AlCrF6Rb2 [Fm-3m]
functional: r²SCAN+U
density: 4.07 g/cm³
formation energy ΔE_cp relative to the most competing phases: 171 meV atom⁻¹

rock-salt lead(II) telluride
functional: DFT-PBE
density: 7.84 g/cm³
formation energy ΔE_cp relative to the most competing phases: -250 meV atom⁻¹
E_coh: 3.09 eV atom⁻¹
experiment: density = 8.2 g/cm³ (altaite, specific gravity), cohesive energy = 465 kJ/mol (heats of formation)

HfO4Sr2 [Cmce]
functional: DFT (r2SCAN)
density: 6.54 g/cm³
formation energy ΔE_cp relative to the most competing phases: 17 meV atom⁻¹

Pd2Sb2Sm [P4/nmm]
functional: DFT (r2SCAN)
density: 9.02 g/cm³
formation energy ΔE_cp relative to the most competing phases: 88 meV atom⁻¹
electronic DOS g(E_F): 0.40 per eV per atom

Ge2Hg3Te8Tl2 [C2]
functional: r²SCAN+rVV10
density: 7.08 g/cm³
formation energy ΔE_cp relative to the most competing phases: 33 meV atom⁻¹
E_coh: 2.49 eV atom⁻¹

C4CoGd [Cmmm]
functional: DFT (r2SCAN)
density: 6.25 g/cm³
formation energy ΔE_cp relative to the most competing phases: 310 meV atom⁻¹
E_coh: 6.46 eV atom⁻¹
electronic DOS g(E_F): 0.16 per eV per atom

AsPS4 [Cc]
functional: DFT (r2SCAN)
density: 2.17 g/cm³
E_coh: 3.22 eV atom⁻¹

Ni5Y [F-43m]
functional: DFT-PBE
density: 7.88 g/cm³
formation energy ΔE_cp relative to the most competing phases: 120 meV atom⁻¹
E_coh: 4.87 eV atom⁻¹
electronic DOS g(E_F): 1.57 per eV per atom
experiment: Ni5Y (CaCu5 type, P6/mmm): density = 7.76 g/cm³ (X-ray density from lattice constants)

KBaCo2O4 [I-4]
functional: r²SCAN+U
density: 4.93 g/cm³
formation energy ΔE_cp relative to the most competing phases: 33 meV atom⁻¹

Eu4MnS5 [I4]
functional: DFT-PBE
density: 5.77 g/cm³
formation energy ΔE_cp relative to the most competing phases: 67 meV atom⁻¹
E_coh: 4.50 eV atom⁻¹
electronic DOS g(E_F): 0.39 per eV per atom

Co3Fe4Si [Im-3m]
functional: DFT (r2SCAN)
density: 7.82 g/cm³
formation energy ΔE_cp relative to the most competing phases: 133 meV atom⁻¹
E_coh: 4.84 eV atom⁻¹
electronic DOS g(E_F): 0.70 per eV per atom

Ba2CoF6 [I4/mmm]
functional: DFT (r2SCAN)
density: 5.49 g/cm³
E_coh: 5.11 eV atom⁻¹